DFT results

| Crystal | Symmetry | System | Theory | Remark | Calculated smallest direct gap [eV] |
|---|---|---|---|---|---|
| HfZrSe4 | C2/m | -3% uniaxial strain along [100] | HSE06 | doubtful: the step to a band edge, which was taken from another method's bands, may not hold here | 0.683 |